First-principles data

Calculations on rocksalt LaSb [Fm-3m] with DFT (r2SCAN) yield a DOS within ~0.4 eV of EF of 0.112 states/eV per atom.
Calculations on a neutral As vacancy (site 1 of 2) in Ga5NAs4 [Imm2] (30-atom cell) with r2SCAN+SOC yield a DOS within ~0.4 eV of EF of 0.159 states/eV per atom.
With hybrid DFT (HSE06), we obtain for a neutral N vacancy (next to 2 Hf and 4 Ti) in HfTi4MoN6 [C2/m] (36-atom cell) a DOS within ~0.4 eV of EF of 0.304 states/eV per atom.
With DFT-PBEsol, we obtain for substitutional lutetium (LuSn) in α-Sn (3.12% Lu) a DOS within ~0.4 eV of EF of 0.215 states/eV per atom.
Calculations on an indium atom occupying a molybdenum lattice site (InMo) (3-fold site) in HfMoCN [P31m] (1 in 9) with DFT-PBEsol yield a DOS within ~0.4 eV of EF of 0.335 states/eV per atom.
Calculations on a platinum atom occupying a palladium lattice site (PtPd) in PdTl2 [I4/mcm] (1 in 8) with BEEF-vdW yield a DOS within ~0.4 eV of EF of 0.431 states/eV per atom.
With SOGGA, we obtain for ScCuZnAl [F-43m] a DOS within ~0.4 eV of EF of 0.295 states/eV per atom.
Calculations on an yttrium atom occupying a tungsten lattice site (YW) in WAl5 [P6_322] (1 in 8) with r2SCAN+D3(BJ)-ATM yield a DOS within ~0.4 eV of EF of 0.244 states/eV per atom.
Calculations on Pt substituting for Cu in CoAu2CuSn4 [P2/m] (1 in 4) with DFT-PBEsol yield a DOS within ~0.4 eV of EF of 0.483 states/eV per atom.
Calculations on the neutral cobalt vacancy (VCo) (site 3 of 3) in Co3Ni5 [Pmm2] (32-atom cell) with DFT-PBEsol yield a DOS within ~0.4 eV of EF of 1.246 states/eV per atom, a DOS spin polarization near EF of -65.29 %, a total magnetic moment per cell of 31.2 μB and a maximum atom-resolved spin moment of 1.779 μB.
Calculations on Pd8InAl2 [C2/m] with r2SCAN+D3(BJ) yield a DOS within ~0.4 eV of EF of 0.372 states/eV per atom.
Calculations on a carbon atom occupying an oxygen lattice site (CO) in La9Al3O2 [P-3m1] (1 in 4) with hybrid DFT (HSE06) yield a DOS within ~0.4 eV of EF of 0.621 states/eV per atom.
With DFT-PBEsol, we obtain for a neutral Ga vacancy (4-fold site) in Sc4Ga5Al [P4/m] (30-atom cell) a DOS within ~0.4 eV of EF of 0.526 states/eV per atom.
With HSEsol, we obtain for a cadmium atom occupying a magnesium lattice site (CdMg) (site 3 of 3) in Mg2ZrPt3 [P-3m1] (1 in 12) a DOS within ~0.4 eV of EF of 0.396 states/eV per atom.
Calculations on an aluminum atom occupying a silicon lattice site (AlSi) in HfTa2WSi2 [Fmm2] (1 in 12) with DFT (r2SCAN) yield a DOS within ~0.4 eV of EF of 0.561 states/eV per atom.
Calculations on the neutral boron vacancy (VB) (site 3 of 3) in Mo2Ir3B5 [Imm2] (50-atom cell) with DFT-PBEsol yield a DOS within ~0.4 eV of EF of 0.358 states/eV per atom.
Calculations on Mn substituting for Al in B2 CoAl [Pm-3m] (1 in 16) with DFT (LDA) yield a DOS within ~0.4 eV of EF of 0.525 states/eV per atom, a DOS spin polarization near EF of 13.94 %, a total magnetic moment per cell of 4.64 μB and a maximum atom-resolved spin moment of 2.966 μB.
With r2SCAN+rVV10, we obtain for a neutral Se vacancy (site 1 of 4) in VMo2NbSe8 [P-6m2] (36-atom cell) a DOS within ~0.4 eV of EF of 0.345 states/eV per atom, a DOS spin polarization near EF of -0.16 %, a total magnetic moment per cell of 3.04 μB and a maximum atom-resolved spin moment of 1.140 μB.
Calculations on a germanium atom occupying an indium lattice site (GeIn) (14-fold site) in Ca4MgIn3 [R-3m] (1 in 12) with DFT (r2SCAN) yield a DOS within ~0.4 eV of EF of 0.435 states/eV per atom.
Calculations on Pd substituting for Co (8-fold site) in Ru3Co3Ni2Al4 [P2/m] (16.7% Pd) with MS-PBEl yield a DOS within ~0.4 eV of EF of 0.703 states/eV per atom, a DOS spin polarization near EF of -2.23 % and a maximum atom-resolved spin moment of 1.320 μB.
With r2SCAN+rVV10, we obtain for a nickel atom occupying a ruthenium lattice site (NiRu) in MgLaRu2Ge2 [P4mm] (1 in 8) a DOS within ~0.4 eV of EF of 0.456 states/eV per atom.
Calculations on a palladium atom occupying a nickel lattice site (PdNi) (site 2 of 2) in RuNi4Si10 [C2/m] (1 in 12) with hybrid DFT (HSE06) yield a DOS within ~0.4 eV of EF of 0.191 states/eV per atom.
Calculations on Al substituting for Ga (next to 6 Ga, 6 Pd and 1 Pt) in PtPd3Ga4 [R3] (1 in 16) with hybrid DFT (HSE06) yield a DOS within ~0.4 eV of EF of 0.213 states/eV per atom.
With DFT-PBEsol, we obtain for a gold atom occupying a cobalt lattice site (AuCo) (next to 2 Co, 4 Fe and 6 Pd) in Fe2Co3Pd3 [P-4m2] (1 in 12) a DOS within ~0.4 eV of EF of 0.828 states/eV per atom, a DOS spin polarization near EF of -57.91 %, a total magnetic moment per cell of 45.89 μB and a maximum atom-resolved spin moment of 3.080 μB.
Calculations on Nb2RhAl3 [P6_3/mmc] with DFT (LDA) yield a DOS within ~0.4 eV of EF of 0.585 states/eV per atom.
With DFT (r2SCAN), we obtain for Zr3SiO [Cmcm] a DOS within ~0.4 eV of EF of 0.383 states/eV per atom.
With BLYP, we obtain for Ni3AgIn2 [P-6m2] a DOS within ~0.4 eV of EF of 0.720 states/eV per atom.
With hybrid DFT (HSE06), we obtain for MnCo4Ni8 [C2/m] a DOS within ~0.4 eV of EF of 0.364 states/eV per atom, a DOS spin polarization near EF of -40.41 % and a maximum atom-resolved spin moment of 3.833 μB.
With DFT-PBEsol, we obtain for Zr2NbCN2 [P-3m1] a DOS within ~0.4 eV of EF of 0.318 states/eV per atom.
With hybrid DFT (HSE06), we obtain for the neutral molybdenum vacancy (VMo) (next to 8 Mo) in TaMo2 [P-3m1] (36-atom cell) a DOS within ~0.4 eV of EF of 0.514 states/eV per atom.
With DFT-PBEsol, we obtain for Fe2Co5RuGa8 [I4/mmm] a DOS within ~0.4 eV of EF of 0.688 states/eV per atom, a DOS spin polarization near EF of -13.43 %, a maximum atom-resolved spin moment of 0.329 μB and an alloy formation enthalpy from the P4/mmm parent compounds FeCo3Ga4 and FeRu3Ga4 of -0.840 meV atom⁻¹.
Calculations on an yttrium atom occupying a barium lattice site (YBa) (11-fold site) in Ba2InTe4 [P2_1/m] (1 in 8) with hybrid DFT (HSE06) (remark: doubtful: the cells may differ in a second way, such as a distortion that only some of them made, so their differences needn't come from the stated change) yield a DOS within ~0.4 eV of EF of 0.090 states/eV per atom.